{"compound": "magnesium orthotellurate", "space_group": "R3, No. 146", "method": "a fit to the RPA's screening (on r²SCAN's bands)", "screening wavenumber [Å⁻¹]": 1.45}
{"compound": "Mg3ZnTe4", "space_group": "P-43m", "method": "a fit to the RPA's screening (on r²SCAN's bands)", "screening wavenumber [Å⁻¹]": 1.11}